Computed values

- BaLaAlO4 (space group Imma): SevenNet-0 (machine-learned potential) lowest ω_opt(Γ) (< 0 if imaginary) -173.8 cm^-1
- Sn2ZrPbO6 (space group P4mm): MACE-MPA-0 (machine-learned potential) lowest ω_opt(Γ) (< 0 if imaginary) -122.0 cm^-1
- GeSi5 (space group P-3m1), uniaxial strain ε = +2% along [0001]: r²SCAN lowest ω_opt(Γ) (< 0 if imaginary) 62.36 cm^-1
- ordered Ba0.25Sr0.75ZrO3 (space group P-42m): rigid-ion Morse (force field) lowest ω_opt(Γ) (< 0 if imaginary) -36.19 cm^-1
- Ge4H8N2S2 (space group C2/c): rVV10 lowest ω_opt(Γ) (< 0 if imaginary) 27.03 cm^-1
- CS2 (space group P4_2/mnm), under an applied pressure of 0.5 GPa: r2SCAN+D3(BJ) lowest ω_opt(Γ) (< 0 if imaginary) 63.46 cm^-1
- MnMoP2 (manganese molybdenum phosphide) (space group P6_3/mmc): PBEsol lowest ω_opt(Γ) (< 0 if imaginary) 139.1 cm^-1
- TaWB (tantalum tungsten boride) (space group P4/mbm): MACE-MPA-0 (machine-learned potential) lowest ω_opt(Γ) (< 0 if imaginary) -28.28 cm^-1